ZnPt2SrGe(100) surface (I-4m2), 10.8-Å-thick slab; GGA-PBEsol; work function 3.89 eV
In2Se(11-20) surface (P-3m1), 8.1-Å-thick slab; r²SCAN; work function 3.92 eV